Calculated properties

Hg4MnIn2Te8 (I-4m2); r2SCAN+rVV10; shear elastic modulus: 13 GPa; E: 36 GPa
Al16BeMg7Ge8N32 (I-42m, #121); r2SCANh; V/N: 10.8 Å3/atom
CoPuSi2 (P2_1/m, #11); r2SCAN; shear elastic modulus: 91 GPa; E: 221 GPa
HfCa2O4 (Pbam, #55), start: r²SCAN; G0W0@r2SCAN; minimum direct G0W0 band gap (r2SCAN starting point): 6.27 eV; Eg,dir − Eg (G0W0 on r2SCAN): 0.00 eV
TcMoHf (Cmcm, #63); r2SCAN; magnetic moment per atom: 0.00 Bohr magnetons per atom
MoN2 (P-6m2, #187); QSGW with the vertex; fundamental gap from vertex-corrected quasiparticle self-consistent GW: 1.23 eV; Eg^dir (QSGW + vertex): 1.60 eV
Al11O15N(001) (P1, #1); r2SCAN; surface energy per unit area: 1.58 J m⁻²
Bi3SeCl7 (P3m1, #156); vdW-DF-cx; volumetric mass density: 4.60 g/cm^3; E_hull (compound itself excluded from the hull): 30 meV/atom
Mo5VB4 (P4/m, #83); r2SCAN; magnetic moment per atom: 0.00 Bohr magnetons per atom
NbBiO4 (P-1, #2); r2SCAN; high-frequency dielectric constant: 5.76; lowest zone-center optical phonon frequency: 48 cm⁻¹; ω_max(Γ) with LO–TO splitting: 884 cm⁻¹
Ga6Ni6Li (Immm, #71); r2SCAN; magnetic moment per atom: 0.00 Bohr magnetons per atom
Ni3Ca2O8 (C2/m, #12); HSE06; calculated energy band gap: 2.47 eV
TiScN2(102) (P4/mmm, #123); r2SCAN; surface energy per unit area: 2.53 J m⁻²
WCd8Hg3Te12(10-1) (P1, #1); r2SCAN+rVV10; surface energy per unit area: 0.32 J m⁻²
Ti5AuN4 (R-3m, #166); r2SCAN; shear elastic modulus: 125 GPa; E: 319 GPa
MgCu2GeSe4 (Pmn2_1, #31); HSE06; lowest energy change on exchanging the positions of two dissimilar atoms: 0.24 eV
BiPd2Tb5 (I4/mcm, #140); r2SCAN; lowest energy change on exchanging the positions of two dissimilar atoms: 1.13 eV
WRh2O6 (P4_2/mnm, #136), point defect P_i; r2SCAN; E_bind (single P interstitial): -3.05 eV; relaxation volume Ω_rel of an interstitial phosphorus atom: 23.9 Å³; P-induced change in net cell magnetic moment (one atom added): 0.99 μ_B
Mg2CdTe3 (Cc); the study of doping limits (r2SCAN, against HSE06's band edges); n-type pinning energy below the CBM: 0.087 eV; p-type dopability limit above the valence band edge: 0.16 eV
TaO5As (Pnma, #62); r2SCAN; shear elastic modulus: 44 GPa; E: 118 GPa
AgBaTe2 (P4/nmm, #129); r2SCAN; calculated energy band gap: 0.00 eV
TiAg2Se3 (C2/m, #12); DD-r2SCANH with spin-orbit coupling; calculated energy band gap: 0.83 eV
Ca7Nb8VF48 (P-1); r2SCAN; V/N: 17.1 Å3/atom
RbB3O5 (P2_12_12_1, #19); r2SCAN; volumetric mass density: 2.92 g/cm^3; E_hull (compound itself excluded from the hull): -2 meV/atom; cohesive energy per atom: 6.31 eV per atom
Dy4Sb3Se (Cmmm, #65); r2SCAN; volumetric mass density: 8.07 g/cm^3; E_hull (compound itself excluded from the hull): 5 meV/atom; Fermi-level density of states: 0.23 per eV per atom
Mo2CrLiO8(01-1) (P-1, #2); r2SCAN+U; IP: 7.73 eV
ZrRu2 (P63/mmc); r2SCAN; shear elastic modulus: 67 GPa; E: 185 GPa
Zn23CdMg12O36 (Cm, #8); r2SCANh; calculated fundamental gap including spin–orbit effects: 2.81 eV; volumetric mass density: 4.84 g/cm^3; E_hull (compound itself excluded from the hull): 55 meV/atom
MnZrGe(210) (Pnma, #62); r2SCAN (remark: on (210), with the saddle 0.23 eV below the gas); activation barrier Ea for dissociative adsorption of H2O(g) calculated with the r2SCAN functional: 0.00 eV
CaGeSe2 (Pnma); the study of doping limits (r2SCAN+rVV10, against HSE06's band edges); p-type dopability limit above the valence band edge: 0.02 eV; n-type pinning energy below the CBM: 0.62 eV; higher of the two doping limits, each measured into the gap from its band edge: 0.62 eV
MnCaNaH6 (F-43m, #216); r2SCAN+rVV10; volumetric mass density: 2.31 g/cm^3; E_hull (compound itself excluded from the hull): 11 meV/atom; cohesive energy per atom: 2.66 eV per atom
Mn4CaO8 (P-1, #2); r2SCAN+U; volumetric mass density: 3.91 g/cm^3; E_hull (compound itself excluded from the hull): 43 meV/atom